DFT results

cubic gallium phosphide, Si_Ga–Si_Ga complex, most stable geometry for each charge state by DD-r²SCAN (remark: not checked against measurements) => lowest principal value of the elastic dipole (positive if it expands the crystal) (charge 0) -6.0 eV, middle principal value of the elastic dipole (positive if it expands the crystal) (charge 0) -4.4 eV, highest principal value of the elastic dipole (positive if it expands the crystal) (charge 0) 1.7 eV
a-InGaZnO4 (low density, 5.53 g/cc), In atom (bonded to 6 O; 3.41 Å from the defect) at an O vacancy with one H 2.7 Å away (charge -1; as H on metal; the missing O was bonded to 1 Ga and 2 Zn; the metals nearest to the vacant site are Ga at 1.4 Å, Zn at 1.8 Å, Ga at 2.9 Å, Zn at 3.4 Å and Ga at 3.7 Å) by r²SCAN (remark: such values missed their lab check, which had only other elements; a learned potential made the glass; metals trap two of the electrons, and in HSE06 such forms are almost never as stable as charge +1) => quadrupole coupling C_Q of ¹¹⁵In 140 MHz, field-gradient asymmetry η 0.21